Calculated properties

optB88-vdW run on Nb2Sn3Pb [Fdd2] (remark: doubtful: it includes the strain energy of another functional's geometry) finished: enthalpy of mixing ΔH_mix from the Fddd end members NbSn2 and NbPb2 = 7.791 meV/atom